First-principles data

Formula, Method, Specific resistance γ_R [fΩ m²]
clean Mo Σ3(111) GB, "LDA (SIESTA, unrelaxed, basis: double-ζ polarised, mesh ang: 28, transmission mesh ang: 130)", 0.758
Σ = 5 (310) boundary in copper containing sulfur in interstitial void 1, "r2SCAN (our DFT code, on a learned potential's structure)", 0.926
Ru (10-13) grain boundary (structure 2), "r2SCAN (CP2K, on a learned potential's structure, mesh ang: 28, transmission mesh ang: 130)", 0.507
Σ3(112) grain boundary in Mo with O at interstitial sites 1 and 3, "r2SCAN (CP2K, on a learned potential's structure, mesh ang: 28, transmission mesh ang: 130)", 2.825
(10-13) grain boundary in Ru with O at interstitial sites 1 and 3, "r2SCAN (CP2K, on a learned potential's structure, mesh ang: 28, transmission mesh ang: 260)", 0.849
form 2 of the Σ13(510) CSL boundary in Cu, "r2SCAN (CP2K, on a learned potential's structure, mesh ang: 28, transmission mesh ang: 130)", 0.147
W Σ3(111) with F_i at GB site 1, "r2SCAN (CP2K, on a learned potential's structure, mesh ang: 28, transmission mesh ang: 130)", 1.495
a Σ19(116) grain boundary in Mo with S for its roomy atom, "LDA (SIESTA, on a learned potential's structure, basis: double-ζ polarised, mesh ang: 28, reach ang: 12, transmission mesh ang: 130)", 0.83
Σ = 5 (310) boundary in cobalt containing sulfur in interstitial void 1, "r2SCAN (our DFT code, mesh ang: 32, transmission mesh ang: 130)", 1.225
Σ = 11 (113) CSL boundary in copper with one O atom in each of voids 1 and 2, "r2SCAN (CP2K, on a learned potential's structure, mesh ang: 28, transmission mesh ang: 130)", 1.425
(10-13) Ru GB with C solute occupying the substitutional site with more free volume, "r2SCAN (CP2K, on a learned potential's structure, mesh ang: 28, transmission mesh ang: 130)", 0.741
Σ5(310) Ir GB interstitially co-doped with B at position 1 and C at position 2, "LDA (CP2K, on a learned potential's structure, grid ry: 600, mesh ang: 28, transmission mesh ang: 260)", 0.81
a (20-21) grain boundary in Ru with S in hole 1 and O in hole 3, "LDA (CP2K, on a learned potential's structure, grid ry: 600, mesh ang: 28, transmission mesh ang: 130)", 0.875
"Σ13(320) boundary of Mo with C and S co-segregated to the spacious and compact substitutional sites, respectively", "LDA (SIESTA, on a learned potential's structure, single-ζ)", 0.965
Σ5(310) molybdenum grain boundary with C segregated to interstitial positions 1 and 3 as well as the small-volume substitutional site, "r2SCAN (our DFT code, on a learned potential's structure)", 1.668